First-principles data

interstitial K atom in OSG (SiCOH) with two methyl groups per three Si atoms, Fermi level in the centre of the gap by r²SCAN (remark: not checked against measurements; the glass is a bond-switching model) → ground-state charge state 1 e
gallium nitride in P6$_3$mc, Cu interstitial at a threading edge dislocation, Burgers vector 1/3⟨11-20⟩, line along [0001], glide plane (1-100), core structure: 5/7 ring, one defect per 10.4 Å of line by HSE06 on r2SCAN geometries (remark: not checked against measurements) → equilibrium charge state q at the dislocation core for E$_F$ = E$_{VBM}$ + 51% of E$_g$ 1 e, ground-state charge of the defect in bulk material away from the dislocation, Fermi level 51% of the gap above the valence band edge 1 e, core-site defect level (+1/0) above bulk E$_v$ 1.65 eV, core-site defect level (0/-1) above bulk E$_v$ 2.14 eV
an extra Sr atom in organosilicate glass (SiCOH) with two methyl groups to three Si, Fermi level at mid-gap by r²SCAN (remark: not checked against measurements; the glass is a bond-switching model) → ground-state charge state 2 e
excess Co atom in non-crystalline GeSe$_2$, Fermi level in the centre of the gap by PBEsol on r2SCAN geometries (remark: not checked against measurements; a learned potential made the glass; the guest binds to a flaw of the glass in some cells; this method may prefer other sites) → ground-state charge state 0.00 e
excess K atom in non-crystalline MgAl$_2$O$_4$, Fermi level in the centre of the gap by HSE06 on r2SCAN geometries (remark: not checked against measurements; a learned potential made the glass) → ground-state charge state 1 e
excess Al atom in non-crystalline ZnSnO$_3$, Fermi level in the centre of the gap by r²SCAN (remark: not checked against measurements; a learned potential made the glass) → ground-state charge state 3 e
extra molybdenum atom in amorphous hydrogenated silicon carbide (a-SiC:H) with H content of 42%, Fermi level in the centre of the gap by DD-PBE0 on r2SCAN geometries (remark: not checked against measurements; the glass is a bond-switching model; no lower charge was tried) → ground-state charge state 0.00 e
Al_i in a-C:H with 36 at.% H, Fermi level in the centre of the gap by DD-PBE0 on r2SCAN geometries (remark: not checked against measurements; the glass is a bond-switching model; no lower charge was tried; an electronic state is unsure) → ground-state charge state 0.00 e
an extra K atom in hydrogenated amorphous silicon carbide (SiC:H) with 42% H, Fermi level at mid-gap by HSE06 on r2SCAN geometries (remark: not checked against measurements; the glass is a bond-switching model) → ground-state charge state 1 e
interstitial Ge atom in OSG (SiCOH) with two methyl groups per three Si atoms, Fermi level in the centre of the gap by HSE06 on r2SCAN geometries (remark: not checked against measurements; the glass is a bond-switching model; no lower charge was tried) → ground-state charge state 0.00 e
extra Na atom in amorphous SiO$_2$ with one OH group per six Si, Fermi level in the centre of the gap by HSE06 on r2SCAN geometries (remark: not checked against measurements; the glass is a bond-switching model) → ground-state charge state 1 e
an extra Ag atom in amorphous SiO2, Fermi level at mid-gap by r²SCAN (remark: not checked against measurements; a learned potential made the glass) → ground-state charge state 1 e